Within r2SCAN, the F dopant at the O site of amorphous In-Zn-O with cation ratio In:Zn = 1:2 (site average) (remark: a learned potential made the glass; not checked against measurements) is found to have a reaction energy of filling the O vacancy (negative if favourable) (from ½F2, charge +2 when empty and +1 when filled, Fermi level at the conduction band minimum) of -3.93 eV.
calcium- and silicon-codoped wurtzite GaN, with 4.17% and 4.17% of cation sites occupied, respectively (cell and ions relaxed to zero stress, one Ga₄₄Ca₂Si₂N₄₈ SQS cell, single ferroelectric domain) was studied in PBEsol (remark: not checked against measurements), where its elastic constant C11 equals 325 GPa, its elastic constant C12 equals 125 GPa, its elastic constant C13 equals 97 GPa, its elastic constant C33 equals 356 GPa and its elastic constant C44 equals 86 GPa.
gaseous Rh(OH)2⁺ (singlet, cation of: dihydroxorhodium) was studied in B2GP-PLYP-D3(BJ)//ωB97X-D3(BJ) (remark: a ground state's spin is unsure), where its electronic energy of the triplet relative to the singlet equals 0.16 eV and its electronic energy of the quintet relative to the singlet equals 0.34 eV.
The point defect Br_O in bixbyite indium(III) oxide (Ia3̄) (using elemental reference phases for the atomic chemical potentials) was studied in HSE06 (remark: not checked against measurements), where its formation energy with Fermi level in mid gap equals 2.68 eV, its most stable charge with Fermi level in mid gap equals 1 e and its formation energy with Fermi level at valence band top (charge +1) equals 1.38 eV.
CH3 adsorbed on Rh(211) was studied in detailed balance with unit sticking on RPBE//rev-vdW-DF2 (remark: the same calculation in rev-vdW-DF2 missed its lab check on binding energies), where its log10 of the desorption rate constant in s⁻¹ (200 °C) equals -3.0, its log10 of the desorption rate constant in s⁻¹ (300 °C) equals 0.3 and its log10 of the desorption rate constant in s⁻¹ (400 °C) equals 2.6.
Within LDA, polar orthorhombic (Pca21) Hf0.5Zr0.5O2 with Ga on 6.25% of the cation sites and compensating vacancies on 1.56% of the O sites ((001) film at +1% biaxial strain, one quasi-random Hf15Zr15Ga2O63 cell, uniform polarization reversal with oxygen crossing the cation planes, through Pbcm) (remark: the same calculation in r2SCAN+rVV10 missed its lab check; real films switch at far lower fields) is found to have an intrinsic coercive field from the path's steepest slope (forward) of 17.4 MV/cm and an intrinsic coercive field from the path's steepest slope (backward) of 15.6 MV/cm.
the gas-phase addition MoO2Br2 + H2 → MoH(O)(OH)Br2 was studied in transition-state theory with Eckart tunneling on r²SCAN-D4//ωB97X-D3(BJ) (remark: not checked against measurements; may be far slower at low pressure), where its log10 of the rate constant in cm³ molecule⁻¹ s⁻¹ (100 °C, high-pressure limit) equals -34.4, its log10 of the rate constant in cm³ molecule⁻¹ s⁻¹ (200 °C, high-pressure limit) equals -29.9, its log10 of the rate constant in cm³ molecule⁻¹ s⁻¹ (300 °C, high-pressure limit) equals -26.8 and its log10 of the rate constant in cm³ molecule⁻¹ s⁻¹ (400 °C, high-pressure limit) equals -24.6.
Within ωB97X-D3(BJ), gaseous YH(OEt)2⁻ (doublet, anion of: diethoxohydridoyttrium) is found to have a zero-point energy of 3.896 eV.
Within PBEsol at r²SCAN's lattice, the point defect Nᵢ in monoclinic hafnia (charge 0, at a 3-fold site of O, C1 symmetry, local vibrational mode: the only one, mainly a stretch of O-N) (remark: its lab check passed, but had no case like this) is found to have a harmonic wavenumber of 1007 cm-1.
Mg₃Ru₂ (P4₁32) (relaxed using the r2SCAN functional) was studied in r²SCAN+SOC, where its mean Fermi velocity equals 2.97 ×10⁵ m/s.
Within RPBE, the asymmetric 43.1° grain boundary (3 -15 5)/(13 -9 3) (Σ37) in L12 Al3Sc (remark: not checked against measurements) is found to have a grain boundary energy of 1 J/m².
the reaction WCl₂Br(g) + e⁻ → WClBr⁻(g) + Cl(g) was studied in ωB97M-V//ωB97X-D3(BJ) (remark: not checked against measurements; a ground state's spin is unsure), where its thermochemical threshold energy at 0 K equals 2.57 eV.